Sn3Br2I4 (P-3m1), at 6 GPa by GLLB-SC => calculated smallest direct gap 1.904 eV
ordered CaSrSi0.5Ge0.5 (P-4m2, #115), external pressure of 1.5 GPa by PBEsol+D3 => calculated smallest direct gap 0.232 eV
ordered Cd0.6Zn0.4Te0.8Se0.2 (Cm, #8), external pressure of 6 GPa by HSE06 => calculated smallest direct gap 1.857 eV, hole mass (harmonic mean over directions) 0.254 m_e
H2CdF4 (C2/m, #12) by TASK => calculated smallest direct gap 7.127 eV
yttrium tribromide (YBr3) (P6_3/m, #176), using the CeBr3 cell parameters by HSE06 => calculated smallest direct gap 4.418 eV
ordered Mg0.25Hg0.75Se0.5Te0.5 (Cmm2, #35) by TPSS (remark: doubtful: the gap is so narrow that the bands may be crossed or inverted) => calculated smallest direct gap 0.085 eV
Cs2Cu2Cd2Se3S (Cm), +2.25% uniaxial strain along [100], other dimensions held by HSE06 => calculated smallest direct gap 3.101 eV, hole mass (harmonic mean over directions) 1.110 m_e, energy relative to the unstrained cell 1.461 meV/atom, uniaxial stress, positive in tension 0.671 GPa
Ca2SeF2 (P-3m1, #164) by HSE06 => calculated smallest direct gap 3.855 eV, shear modulus (Hill average) 36.14 GPa, Young's modulus (Hill average) 90.74 GPa, elastic constant C11 96.13 GPa, elastic constant C12 34.06 GPa, elastic constant C13 44.65 GPa